DFT results

5-layer stack of WS2 in AbA BcB CaC BcB CbC stacking, stacking notation starts at the bottom, capitals mark anions by r2SCAN+rVV10 (remark: not checked against measurements) => conduction band minimum relative to the vacuum above (at 0.53 of the way from Γ to K) -4.054 eV, share of the conduction band minimum on layer 1 from the bottom 12 %, share of the conduction band minimum on layer 2 from the bottom 22 %, share of the conduction band minimum on layer 3 from the bottom 22 %, share of the conduction band minimum on layer 4 from the bottom 29 %, share of the conduction band minimum on layer 5 from the bottom 14 %